First-principles data

a-Si0.75Sr0.25O0.433N0.878 was studied in r2SCAN+rVV10 (remark: a learned potential made the glass), where its electronic dielectric constant equals 3.52 and its static dielectric constant equals 9.84.
a-Si46N19H35 (1.956 g/cc) was studied in r2SCAN+rVV10 (remark: a learned potential made the glass; this method failed its lab check; its conductivities tend to be low), where its Allen-Feldman thermal conductivity (100 K) equals 0.278 W/(m K), its Allen-Feldman thermal conductivity (150 K) equals 0.371 W/(m K), its Allen-Feldman thermal conductivity (200 K) equals 0.434 W/(m K), its Allen-Feldman thermal conductivity (250 K) equals 0.477 W/(m K), its Allen-Feldman thermal conductivity (400 K) equals 0.551 W/(m K) and its Allen-Feldman thermal conductivity (500 K) equals 0.576 W/(m K).